| Formula | Space group | System | Functional | Result |
|---|---|---|---|---|
| Co2 Cr2 Nb3 V1 | Fmm2 | - | HSE12s | calculated bandgap 0.00 eV |
| CdGaAsSe | R3m | - | r²SCAN | elastic modulus C13 36.42 GPa; elastic modulus C33 125.9 GPa; elastic modulus C44 24.03 GPa; Hill-averaged Poisson ratio 0.296; v_L (polycrystal) 4.244 km/s; polycrystalline transverse sound velocity 2.284 km/s |
| Mg2 O8 Sr1 Ta2 | R3m | - | r²SCAN-L | formation energy per atom -2.77 eV per atom |
| Zn4Pb3Se3Te4 | R3m | on the lattice of Zn4Hg3Se3Te4 | HSE06 | calculated bandgap 0.69 eV |
| Mo1 Nb6 Pd1 | Cmmm | pressurized to 3 GPa | PBEsol | average volume per atom 16.6 Å³ per atom |
| As1 Li1 Sr1 | P63/mmc | - | PBEsol | orientationally averaged effective hole mass (harmonic average) 0.200 m_e |
| NaYPo2 | R-3m | - | PBEsol | shear modulus (VRH average) 16.74 GPa; polycrystalline Young's modulus (Hill) 42.10 GPa; elastic modulus C11 59.06 GPa; elastic modulus C12 17.00 GPa; elastic modulus C13 18.15 GPa |
| MgBeZn2Se4 | Aem2 | - | r²SCAN | orientationally averaged effective hole mass (harmonic average) 0.395 m_e; energy relative to the I-42m ordering 7.374 meV/atom |
| O1 Pt2 Se1 | P4/mmm | - | TPSS | density of states N(E) averaged over approximately E_F ± 0.2 eV 0.604 states/eV per atom; mean Fermi velocity ⟨v_F⟩ 7.234 10⁵ m/s |
| ordered Sn0.5Si0.5P | I-42d | - | LDA | density of states N(E) averaged over approximately E_F ± 0.2 eV 0.142 states/eV per atom |
| P4 Pd1 Sn3 | Pmm2 | - | BEEF-vdW | density of states N(E) averaged over approximately E_F ± 0.4 eV 0.273 states/eV per atom |
| Cr2 N4 Nb1 Ti1 | Cm | - | PBEsol | density of states N(E) averaged over approximately E_F ± 0.4 eV 0.425 states/eV per atom |
| Mg1 S3 Y2 | P-3m1 | - | PBEsol | lattice constant a 3.782 Å; unit-cell parameter c 9.464 Å; mass density 4.226 g/cm³; average nearest-neighbor distance ⟨d_NN⟩ 2.639 Å |
| Ca1 Cu1 O2 | Cmmm | - | r²SCAN | elastic Debye temperature θ_D 467.5 K |
| Co2 Lu2 Mg3 Y2 | C2/m | C2/m-ordered, unlike-pair fraction 75% | PBEsol | average volume per atom 22.3 Å³ per atom |
| TiCu6Al | Pmm2 | - | vdW-DF-C09 | density of states N(E) averaged over approximately E_F ± 0.2 eV 0.452 states/eV per atom |